BPO3 (space group R3, No. 146) by r²SCAN -> bulk modulus B0 88 GPa
MgZn3S4 (space group I-42m) by r2SCAN+rVV10 -> E_form -1.1 eV per atom
andalusite (Al2SiO5) by r²SCAN -> r2SCAN high-frequency relative permittivity 2.66
In2SnSe (space group I-42d, No. 122) by HSE -> atomic volume 33 Å³/atom
Ga3AlTeSe3 (space group P1, No. 1) by r2SCAN+D4 -> bulk modulus B0 23 GPa
CrTiNbO6 (space group P-421m) by r2SCAN+U -> atomic volume 11 Å³/atom
scandium monotelluride (space group P6_3/mmc, No. 194) by the Boltzmann equation for a metal (on r2SCAN's electron-phonon coupling, with PBEsol's spin-orbit correction) -> r2SCAN electron mean free path at 300 K, including any spin-orbit correction 4.2 nm, phonon-limited electrical resistivity at 300 K (r2SCAN, including any spin-orbit correction) 85.53 micro-ohm cm, electrical resistivity of a square nanowire 8 nm wide at 300 K (r2SCAN, with any SOC correction) 95.2 micro-ohm cm, electron mean free time in the Drude model at 300 K 11.6 fs, resistivity anisotropy ρ_max/ρ_min (r2SCAN, with any spin-orbit correction) 2.07, lowest principal value of ρe-ph at 300 K from r2SCAN with any correction for spin-orbit interaction 70.78 micro-ohm cm
tungsten aluminum boride MAB phase, gap: HSE06, wavelength: 365, period: 100, width: 30, height: 150 by PBEsol, with independent particles -> index of refraction of the film at 365 nm 4.05, extinction coefficient κ of the film at a wavelength of 365 nm 2.65
ScFePt2 (space group P4/mmm, No. 123) by GGA-PBEsol -> phonon contribution to the resistivity at T = 300 K along the best-conducting axis 10.81 micro-ohm cm, magnitude of the mean phonon-limited current spin polarization 0.00 %, phonon-limited current spin polarization P, maximized over direction 0.00 %
CsTlCdTe2Se (space group Cc, No. 9) by r2SCAN+rVV10 -> shear modulus 9 GPa, tensile modulus 25 GPa
CaZn2Al2 (space group I4/mmm, No. 139) by r²SCAN -> E_form -0.3 eV per atom
Fe9AsTe7 (space group P4mm, No. 99) by r²SCAN -> max. atomic moment 3.07 Bohr magnetons, magnetization 0.00 T, lowest energy among non-FM spin configurations, referenced to FM -131 meV per magnetic atom
Bi4AsO4Te (space group Cmmm), (311) surface by r²SCAN -> E_surf 0.3 J/m²
LuZr2NbO8 (space group C2, No. 5) by r²SCAN -> bulk modulus B0 161 GPa
zinc silicon arsenide (space group P-4m2, No. 115) by r2SCAN+rVV10 -> bulk modulus B0 80 GPa
ScTi2B4C (space group R-3m, No. 166) by r²SCAN -> mass density 4.29 g/cm3, E_hull (compound itself excluded from the hull) 1 meV per atom, cohesive energy 6.72 eV per atom, N(EF) 0.21 per eV per atom
MgBe7O8 (space group P3m1, No. 156), temperature: 300, grain: 20 by Boltzmann equation in the hybrid HSE06 -> direction-averaged lattice thermal conductivity κ_lat at 300 K from the HSE06 phonon BTE 70.10 W/m-K, lattice contribution to the thermal conductivity at 300 K, minimized over direction (Boltzmann equation, HSE06 hybrid functional) 28.81 W/m-K, ratio of κL along the most conductive direction to that along the least conductive at 300 K (Boltzmann transport, HSE06) 3.15, mean relative phonon linewidth at 300 K (BTE, HSE06) 0.40 %, relative coherence contribution to the lattice thermal conductivity at 300 K (BTE, HSE06) 1.00 %, isotropically averaged κph for 20 nm grains at 300 K at the HSE06 level 24.4 W/m-K
SrPo4Te3 (space group Pm-3m) by GGA-PBEsol -> mass density 7.76 g/cm3, E_hull (compound itself excluded from the hull) 35 meV per atom, N(EF) 0.44 per eV per atom
RbNaMgSb (space group P4/nmm, No. 129) by r²SCAN -> atomic volume 36 Å³/atom
TiRu7O16 (space group Immm) by r²SCAN -> shear modulus 106 GPa, tensile modulus 279 GPa
Y3InB (space group Pm-3m, No. 221), spin polarization neglected by r²SCAN -> E_form -0.4 eV per atom
MgMo6S8 (space group R-3) by r²SCAN -> E_form -0.9 eV per atom
(001) LiSc2F7 surface (space group I-4m2, No. 119) by r²SCAN (remark: may be polar) -> E_surf 2.0 J/m²
RbBaSnNbO6 (space group F-43m), temperature: 300 by Boltzmann equation in r2SCAN -> average lattice thermal conductivity at 300 K (r2SCAN) 9.2 W/m-K, lowest directional κL at 300 K (r2SCAN, phonon BTE) 9.23 W/m-K, lattice thermal conductivity anisotropy ratio κ_max/κ_min at 300 K (BTE, r2SCAN) 1.00, mean fractional phonon linewidth at T = 300 K from r²SCAN Boltzmann transport calculations 1.70 %, relative coherence contribution to the lattice thermal conductivity at 300 K (BTE, r2SCAN) 4.00 %